Crystal  Symmetry  Case  Theory  Remark  Result
interstitial Li in amorphous Ni50Ta50  -  atom relaxed after insertion at the largest voids, unweighted mean over sites  DFT (r2SCAN)  a learned potential made the glass  Bader partial charge of lithium at rest, not at the saddle point 0.80 e; Bader volume of Li at rest 2.6 Å³; μ(Li) at the equilibrium site 0 Bohr magnetons; nearest-neighbor distance of Li in the relaxed structure 2.20 angstrom
Ru1 Ti1  Pm-3m, No. 221  Li replacing Ti  DFT (r2SCAN)  -  QTAIM atomic charge q(Li) 0.84 e; Li magnetic moment 0 Bohr magnetons; V_rel -3.4 Å³; nearest Li–Ru separation 2.69 angstrom; nearest Li–Ti separation 2.99 angstrom
β-Ga2O3  -  complex formed by C replacing O and a Li interstitial, charge -1, on the O site with 4 Ga at 1.87 to 2.07 Å, atom: Li with 3 O at 1.80 to 1.89 Å, 1 C at 2.21 Å and 2 Ga at 2.25 to 2.30 Å, part of the defect  DFT (r2SCAN)  -  QTAIM atomic charge of Li in the ground state 0.82 e
Nb  Im-3m, No. 229  Li interstitial  DFT (r2SCAN)  -  QTAIM atomic charge q(Li) 0.76 e; Li magnetic moment 0 Bohr magnetons; V_rel 15.0 Å³; nearest Li–Nb separation 2.16 angstrom
Li on Hf's site in amorphous Hf41Si11N48  -  mean over sites  DFT (r2SCAN)  a learned potential made the glass  Bader effective charge of Li, positive for electron loss 0.89 e; Bader volume of Li 3.4 Å³; atomic magnetic moment of Li 0 Bohr magnetons; distance between Li and the closest atom 2.03 angstrom